First-principles data

1. insertion reaction MoCl5 + SiH2 → Mo(SiH2Cl)Cl4 in the gas phase: r2SCAN-D4//ωB97X-D3(BJ) (remark: the same calculation in ωB97M-V missed its lab check on transition metals' reaction enthalpies) 298 K reaction enthalpy -287.1 kJ mol⁻¹
2. gas-phase oxidative addition Rh(C2H4)2(acac) + H2O → RhH(C2H4)2(acac)(OH), acac: acetylacetonate: PW6B95-D3(BJ)//ωB97X-D3(BJ) (remark: the same calculation in ωB97M-V missed its lab check on transition metals' reaction enthalpies) 298 K reaction enthalpy 111.0 kJ mol⁻¹